Simulation summary

| Formula | Space group | Method | Doping-limit window width [eV] |
|---|---|---|---|
| orthorhombic Al3PSe3 | Cmc21 | derived from HSE06, and from the study of doping limits (r2SCAN, against HSE06's band edges) | 2.04 |